First-principles data

Calculations on a surface O atom (bonded to Si, and to Hf of the adsorbate; accepting an H bond from O; 0.6 Å below the adsorbate-free surface's top heavy atom) beside the adsorbed product of the step O-H* + O-Hf(NEtMe)3* → (O)2Hf(NEtMe)2* + HNEtMe (earlier: Hf(NEtMe)4 binds at O-H and loses NEtMe as HNEtMe) on non-crystalline SiO2 carrying 4.1 OH per nm² of surface (adsorption density 0.69 nm⁻²) with r2SCAN ΔSCF on r2SCAN+rVV10 geometries (remark: its lab check passed, but had no case like this; one small patch, and a learned potential made the glass; the surface is metastable, as it has a lower form; the product may have lower forms) yield a core-level O 1s binding energy (from the vacuum level of the adsorbate-free surface, calibrated to one measured line) of 537.14 eV, a core-level O 1s binding-energy shift (relative to the substrate's own line) of -1.06 eV, an initial-state part of the O 1s shift (relative to the substrate's own line) of -0.45 eV and a final-state (screening) part of the O 1s shift (relative to the substrate's own line) of -0.61 eV. Calculations on α-Al2O3 with a hydroxylated (1-102) facet carrying terminal OH at 4.1 nm⁻² and bridged OH at 4.1 nm⁻² with r2SCAN ΔSCF on r2SCAN+rVV10 geometries yield a core-level O 1s binding energy (interior line, about 6 Å deep, from the vacuum level, calibrated to one measured line) of 535.82 eV. Calculations on a surface O atom (bonded to H and Hf, and to Ga of the adsorbate; accepting an H bond from O; 0.1 Å above the adsorbate-free surface's top heavy atom) beside intact adsorbed GaEt3 on hydroxylated monoclinic HfO2(-111), with 2.3 terminal OH and 2.3 bridging OH per nm² (coverage 0.76 per nm²) with PBEsol ΔSCF on r2SCAN+rVV10 geometries (remark: its lab check passed, but had no case like this) yield a core-level O 1s binding energy (from the vacuum level of the adsorbate-free surface, calibrated to one measured line) of 536.49 eV and a core-level O 1s binding-energy shift (relative to the substrate's own line) of 1.14 eV. With HSE06 ΔSCF on r2SCAN+rVV10 geometries, we obtain for a surface O atom (bonded to O and 3 Zr; 2.5 Å below the adsorbate-free surface's top heavy atom; O-O 1.48 Å, O-Zr 2.21 to 2.28 Å) beside reacted F2 (split into 2 × F (on Zr)) on clean (-111)-oriented monoclinic ZrO2 surface (adsorption density 0.75 nm⁻²) (remark: its lab check passed, but had no case like this; other products may be lower; less sure, as electrons probably drifted into a level that the hole pulls down) a core-level O 1s binding energy (from the vacuum level of the adsorbate-free surface, calibrated to one measured line) of 537.80 eV and a core-level O 1s binding-energy shift (relative to the substrate's own line) of 2.62 eV. Calculations on an O atom (bonded to 3 Hf at 2.00 to 2.12 Å; 3.4 Å into the monoclinic HfO2(001) from the electrode's outer plane) in a stack of TaN–monoclinic HfO2–TaN junction with all three layers (001)-oriented with PBEsol ΔSCF on r2SCAN geometries (remark: atoms' shifts narrowly missed their lab check; one small model of the interface; the stack has a lower, rebuilt form; the oxide's binding energies are probably too high) yield a core-level O 1s binding energy (from the Fermi level, calibrated to one measured line) of 531.32 eV. With PBEsol ΔSCF on r2SCAN+rVV10 geometries, we obtain for an O atom (bonded to O, and to Ta of the surface; one of 2 alike) of intact adsorbed O2 on bare, distorted (100) surface of cubic TaN (adsorption density 0.65 nm⁻²) (remark: its lab check passed, but had no case like this; the thin slab distorts; the surface is metastable, as it has a lower form; the slab is probably too thin, so it may be 0.4 eV off; at best metastable, as a reacted form is lower) a core-level O 1s binding energy (from the Fermi level, calibrated to one measured line) of 531.00 eV. Calculations on an O atom (bonded to C, and to Ru of the surface) of intact adsorbed EtCOOH on bare Ru(0001) (coverage 0.99 per nm²) with r2SCAN ΔSCF on r2SCAN+rVV10 geometries (remark: its lab check passed, but had no case like this) yield a core-level O 1s binding energy (from the Fermi level, calibrated to one measured line) of 532.29 eV.